According to transition-state theory on r2SCAN+rVV10, a single Co adatom on Al(111) with Ge in a quarter of its top layer (remark: not checked against measurements; the adatom is metastable, as it's lower once it enters or rearranges the surface; functionals disagree on its spin; the added element's arrangement is assumed; the prefactor is assumed, and may be tenfold off; only a scale, as the barrier is under 3 kT) has a single-path rate of place exchange between adatom and surface atom at 25 °C of 1.4e+12 s⁻¹, a single-path rate of place exchange between adatom and surface atom at 100 °C of 1.9e+12 s⁻¹, a single-path rate of place exchange between adatom and surface atom at 250 °C of 2.6e+12 s⁻¹ and a single-path rate of place exchange between adatom and surface atom at 400 °C of 3.2e+12 s⁻¹.